Computed values

compound  symmetry  case  functional  defect formation enthalpy ΔHf [eV]
NiAgCu2  I4/mmm  neutral Cu-on-Ag antisite, 32-atom cell, from the pure elements  r2SCAN+rVV10  -0.39